| Crystal | Case | Functional | Remark | Isotropic hyperfine interaction constant of the ¹⁷O nucleus [MHz] | ¹⁷O hyperfine principal value (smallest in magnitude) [MHz] | Intermediate-magnitude principal value of the ¹⁷O hyperfine tensor [MHz] | Principal ¹⁷O HFCC (largest in magnitude) [MHz] |
|---|---|---|---|---|---|---|---|
| a-InGaZnO₄ obtained at a quenching rate of 3 K ps⁻¹ | O atom (neighbours Ga at 1.89 Å (which has 5 O), In at 2.14 Å (6 O), In at 2.24 Å (4 O), In at 2.28 Å (6 O); 2.93 Å from the defect) at an O vacancy holding one H (charge 0; as H on metal; the missing O was bonded to 2 In and 1 Zn; nearest metals In at 1.9 Å, In at 2.1 Å, Zn at 2.1 Å, Ga at 3.3 Å and Zn at 3.4 Å) | LAK on r²SCAN geometries | not checked against measurements; a learned potential made the glass; it may ionize in a larger cell; this form is never the stable one in HSE06 | -61.0 | -54.5 | -54.8 | -73.8 |
| a-InGaZnO (In:Ga:Zn = 2:3:1) | O atom (neighbours Ga at 2.05 Å (which has 5 O), In at 2.14 Å (5 O), In at 2.16 Å (6 O), In at 2.25 Å (4 O); 5.12 Å from the defect) at an O vacancy with one H 6.0 Å away (charge 0; as H on metal; the missing O was bonded to 1 In and 2 Ga; the metals nearest to the vacant site are In at 2.0 Å, Zn at 2.2 Å, Ga at 2.5 Å, Ga at 3.0 Å and In at 3.1 Å) | HSE06 on r²SCAN geometries | not checked against measurements; a learned potential made the glass; this form is never the stable one in HSE06 | -70.2 | -57.6 | -57.7 | -95.2 |